DFT results

A15 V3Sb was studied in r2SCAN meta-GGA, where its imaginary dielectric function ε2 (interband only) at 0.5 eV equals 80, its imaginary dielectric function ε2 (interband only) at 0.75 eV equals 46, its imaginary dielectric function ε2 (interband only) at 1 eV equals 39, its imaginary dielectric function ε2 (interband only) at 1.25 eV equals 45, its imaginary dielectric function ε2 (interband only) at 1.5 eV equals 38 and its imaginary dielectric function ε2 (interband only) at 2 eV equals 32.
lead fluoroiodide (PbIF) (P4/nmm) was studied in r2SCAN+rVV10, where its stiffness coefficient c11 equals 66.9 GPa, its stiffness coefficient c12 equals 25.5 GPa, its stiffness coefficient c13 equals 20.9 GPa, its stiffness coefficient c33 equals 22.2 GPa, its stiffness coefficient c44 equals 14.3 GPa and its stiffness coefficient c66 equals 24.3 GPa.
Within r2SCAN meta-GGA, SrAuGa2Ge (Imm2) is found to have a stiffness coefficient c44 of 14.3 GPa, a stiffness coefficient c55 of 28.9 GPa and a stiffness coefficient c66 of 30.0 GPa.
Within r2SCAN meta-GGA, BaHfN2 (I-42d) is found to have an E_f of -1.51 eV/atom.
Within r2SCAN meta-GGA, CaPdTe (P6_3/mmc) is found to have an unsigned quadrupole coupling constant (QCC) of Pd of 195 MHz, a highest nuclear quadrupole resonance frequency of palladium of 58.4 MHz, a Vzz at the Te nucleus of -17.0 ×10²¹ V/m² and a ηQ(Te) of 0.00.
Within r2SCAN meta-GGA, Gd3AlO6 (Cmc2_1) is found to have a stiffness coefficient c11 of 249 GPa, a stiffness coefficient c12 of 82.3 GPa, a stiffness coefficient c13 of 96.6 GPa, a stiffness coefficient c22 of 237 GPa, a stiffness coefficient c23 of 97.4 GPa and a stiffness coefficient c33 of 292 GPa.
TaNSe (R-3m) was studied in r2SCAN+rVV10, where its pressure coefficient of the band gap dE_g/dP equals -17.8 meV/GPa, its calculated volumetric deformation potential of the energy gap equals 0.81 eV, its calculated V(∂Eg^dir/∂V) equals 0.18 eV and its bulk modulus (K) equals 45.4 GPa.
Within r2SCAN meta-GGA, MgHfCoPt (F-43m) is found to have an average QTAIM atomic volume of Mg of 5.2 Å³, an average QTAIM atomic volume of Hf of 13.3 Å³, an average QTAIM atomic volume of Co of 17.5 Å³ and an average QTAIM atomic volume of Pt of 27.8 Å³.
VSnSb (Fmmm) was studied in r2SCAN meta-GGA, where its G-modulus equals 61.3 GPa, its Young's modulus E equals 146 GPa, its transverse contraction ratio equals 0.19, its density equals 7.77 g/cm^3, its bulk modulus (K) equals 78.2 GPa and its A^U equals 0.19.
ScSbTe3 (Pnma) was studied in r2SCAN+rVV10, where its b-axis electron effective mass equals 0.34 mₑ, its electron effective mass me* along the c direction equals 0.79 mₑ and its me* along a equals 2.0 mₑ.
AgMg2GaTe4 (I-42m) was studied in r2SCAN+rVV10, where its average QTAIM atomic volume of Ag equals 25.8 Å³, its average QTAIM atomic volume of Mg equals 7.6 Å³, its average QTAIM atomic volume of Ga equals 17.9 Å³ and its average QTAIM atomic volume of Te equals 48.8 Å³.
CsWF6 (C2/c) was studied in r2SCAN+U, where its E_f equals -2.96 eV/atom. When CsWF6 (phase not stated) is measured, the formation enthalpy is -2253 kJ/mol (single crystal).
LaPdSb3 (Pbcm) was studied in r2SCAN+rVV10, where its 400–700 nm absorption cross section per volume of a sphere in water in the small-particle limit equals 17 μm²/μm³ and its 700–1350 nm absorption cross section per volume of a sphere in water in the small-particle limit equals 4.6 μm²/μm³.
Y2ZrNi9 (R-3m) was studied in r2SCAN meta-GGA, where its E_f equals -0.33 eV/atom.
Ce2Ni2In (P4/mbm) was studied in r2SCAN meta-GGA, where its unsigned quadrupole coupling constant (QCC) of In equals 144 MHz and its highest nuclear quadrupole resonance frequency of indium equals 23.9 MHz.
Within r2SCAN+rVV10, AlC4N2H4Br3 (C2/c) is found to have an E_f of -0.40 eV/atom.